DFT results

## Al2 Ge1 S1 (I-42d, No. 122)
DFT-r2SCAN results
Al–Ge nearest-neighbor distance: 2.42 Å
Al–S nearest-neighbor distance: 2.43 Å

## Cs2 Hf1 S2 Se1 (Cmcm, No. 63)
r²SCAN+rVV10 results
Vzz(Cs): -5.34 ×10²¹ V/m²
electric field gradient asymmetry η at the cesium nucleus: 0.97
size of the Cs NMR quadrupolar coupling CQ: 0.443 MHz
highest ν_NQR(Cs): 0.085 MHz
Vzz(Hf): 14.7 ×10²¹ V/m²
electric field gradient asymmetry η at the hafnium nucleus: 0.35

## C2H6KO10P2V2 (P-1, No. 2)
DFT-HSE06 results
magnitude of the largest V magnetic moment within atomic spheres: 0.73 μB
magnitude of the largest O magnetic moment within atomic spheres: 0.11 μB

## Ca2 Ir2 Mg3 (C2/m, No. 12)
DFT-r2SCAN results
perceptual lightness L*: 79
CIELAB red-green coordinate a*: 2
CIE b*: 6
C*: 6